First-principles data

Compound & Method & φ$_{Bn}$ [eV] \\
\hline
interface between Fe(110) and CaCO$_3$(10−14) & r2SCAN+rVV10 with HSE06 band edges & 3.45 \\